Computed values

| compound | space group | case | functional | remark | result |
|---|---|---|---|---|---|
| FeSbO₄ | Cmmm | neutral Fe vacancy (V_Fe), cell size N_atoms = 24 | r2SCAN0 | doubtful: the moment doesn't fit the electron count, so bands are partly filled on this k-mesh | theoretical widest gap near the Fermi level 0.431 eV; theoretical gap between filled and empty levels 0.000 eV; net spin moment of the cell 3.75 μB; largest spin moment on one atom 3.519 μB |
| TiGeSi | C2/c | (001) surface, 6.5 Å film | RPBE | - | density of states within about 0.2 eV of the Fermi level 0.978 states/eV per atom |